DFT results

α-cristobalite SiO2(101) with 4.9 single silanols per nm², etch step (*O)3Si(CH3) + CF3(g) → (*O)3Si(CH2•) + CHF3(g) (CF3• taking H), 1.63 nm² cell
functional: transition-state theory on rev-vdW-DF2//r2SCAN+rVV10
remark: r2SCAN+rVV10 missed its lab check on barriers; a barrierless path may exist; semilocal DFT tends to lower or remove radicals' barriers
log₁₀[r(1 Torr, 25 °C)/s⁻¹] for reaction from the gas phase (r per free site): -0.6
log₁₀[r(1 Torr, 250 °C)/s⁻¹] for reaction from the gas phase (r per free site): 0.5
log₁₀[r(1 Torr, 600 °C)/s⁻¹] for reaction from the gas phase (r per free site): 1.3
log base 10 of the per-second reaction rate constant of the adsorbed species at 25 °C: 6.6
log base 10 of the per-second reaction rate constant of the adsorbed species at 250 °C: 8.7